Simulation summary

Formula, System, Method, Remark, Result
amorphous Si3N4 surface with 4.3 NH2 nm⁻² and 4.3 NH nm⁻², "reaction C4H7O2* + H* → C3H8 + CO2* at a full inhibitor layer of butanoic acid (bound by nPrCOOH + NH2* → C4H7O2* + NH3; 4.3 per nm²), 1.16 nm² cell", transition-state theory on rev-vdW-DF2//r²SCAN+rVV10, r2SCAN+rVV10 missed its lab check on layers' densities and losses; its edge-sharing tetrahedra may be unusually reactive; one patch of a glass that a learned potential made; the slab has a lower form, "Arrhenius E_a of the forward reaction at 250 °C 3.30 eV; log10 k_fwd (k_fwd in s⁻¹) at 250 °C -18.4; log k_b (base 10, backward reaction, s⁻¹) at 250 °C -18.8"
a-Al2O3 slab with 7.2 surface OH per nm², "reaction C4H11OSi* + H* → C4H12OSi at a full inhibitor layer of butylsilane (bound by SiH3(nBu) + H* → SiC4H11* + H2; 2.7 per nm²), 1.11 nm² cell", transition-state theory on HSE06-D3(BJ)//r²SCAN+rVV10, r2SCAN+rVV10 missed its lab check on layers' densities and losses; one patch of a glass that a learned potential made; the reference surface relaxed to a lower form; the slab has a lower form, "Arrhenius E_a of the forward reaction at 250 °C 0.39 eV; log10 k_fwd (k_fwd in s⁻¹) at 250 °C 9.2; log k_b (base 10, backward reaction, s⁻¹) at 250 °C 12.5; E_a for desorption of the gaseous product (Arrhenius, 250 °C) 1.37 eV; log10 k in s⁻¹ for the product desorption step at 250 °C 5.5"
amorphous HfO2 with 6.7 OH per nm², "reaction C3H7O* + H* → iPrOH at a full inhibitor layer of isopropanol (bound by iPrOH + OH* → C3H7O* + H2O; 5.0 per nm²), 1.19 nm² cell", transition-state theory on ωB97M-V//r²SCAN+rVV10, r2SCAN+rVV10 missed its lab check on layers' densities and losses; one patch of a glass that a learned potential made, "Arrhenius E_a of the forward reaction at 250 °C 0.55 eV; log10 k_fwd (k_fwd in s⁻¹) at 250 °C 7.9; log k_b (base 10, backward reaction, s⁻¹) at 250 °C 9.1; E_a for desorption of the gaseous product (Arrhenius, 250 °C) 1.00 eV; log10 k in s⁻¹ for the product desorption step at 250 °C 8.0"
"methylated a-SiO2 representing SiOCH, with surface densities of 2.8 nm⁻² for Si-CH3 and 1.4 nm⁻² for OH", "reaction C4H11O3Si* + H* → C4H10 + H2O3Si* at a full inhibitor layer of butyltrihydroxysilane (bound by Si(nBu)(OH)3 → SiC4H11O3* + H*; 2.8 per nm²), 1.45 nm² cell", transition-state theory on rev-vdW-DF2//r²SCAN+rVV10, r2SCAN+rVV10 missed its lab check on layers' densities and losses; one patch of a glass that a learned potential made; the slab may have a lower form, "Arrhenius E_a of the forward reaction at 250 °C 2.42 eV; log10 k_fwd (k_fwd in s⁻¹) at 250 °C -10.5; log k_b (base 10, backward reaction, s⁻¹) at 250 °C -19.2"